{"formula": "A-La2O3", "case": "V_La-Hf_La complex, charge -1, spin 1/2, about C1 symmetry, nucleus: La with 7 O at 2.36 to 2.86 Å, 2.86 Å from the atom with the most spin", "xc": "HSE", "remark": "this charge is never the stable one; not fully relaxed; the isotropic part lacks core polarization", "isotropic HFCC for lanthanum-139 [MHz]": -23.0, "anisotropic ¹³⁹La hyperfine coupling constant b (A∥ = a + 2b) [MHz]": -1.73}